Calculated properties

r2SCAN run on Mo3Si4C7 (R3m), at 7.5 GPa finished: cell volume per atom = 11 Å^3/atom
PET-MAD-S 1.6+D3(BJ) (machine-learned potential) run on HfZr2Se6 (P-31c), +2% biaxial strain in the (0001) plane finished: strain energy = 8.068 meV atom⁻¹, average in-plane stress (tensile positive) = 2.511 GPa
r2SCAN run on tetragonal AlNi2V (P4/mmm), -1% biaxial strain in the (001) plane (remark: without LO-TO splitting) finished: maximum zone-center phonon frequency (no LO-TO splitting) = 342 cm^-1
MACE-MPA-0 (machine-learned potential) run on Ta3NbC5 (Cm) finished: E_f = -0.2 eV atom⁻¹
r2SCAN+D3(BJ) run on trigonal Mo2Se4Te2W (P3m1) finished: CBM effective mass = 0.68 m₀
PBEsol run on tetragonal AuKSe (P4/nmm) finished: lowest q = 0 optical phonon frequency ν_opt (minus sign if imaginary) = -63.95 cm^-1
rVV10 run on trigonal Nb2SSeTe2 (P3m1) finished: cell volume per atom = 25 Å^3/atom
PBEsol run on cubic CuF6Rb2Rh (Fm-3m) finished: lowest q = 0 optical phonon frequency ν_opt (minus sign if imaginary) = 92.11 cm^-1